{"formula": "Y2Rh2Au", "sg": "P4/mbm", "xc": "r²SCAN", "ε_2^inter(3 eV)": 13, "ε_2^inter(5 eV)": 6.5}
{"formula": "Ti4Ir2Pd3", "sg": "C2/m, #12", "case": "Mössbauer hyperfine parameters of 193Ir", "xc": "r²SCAN", "iridium isomer shift referenced to metallic iridium [mm/s]": 1.64}
{"formula": "La2RhPt3Sn4", "sg": "P-4m2, #115", "xc": "r²SCAN", "ΔH_f [eV/atom]": -0.94}
{"formula": "CaLaAg2", "sg": "Fm-3m, #225", "xc": "r²SCAN", "L* value": 71, "CIELAB a*": -2, "CIELAB b* (+ yellow, − blue)": -4, "C*_ab": 4}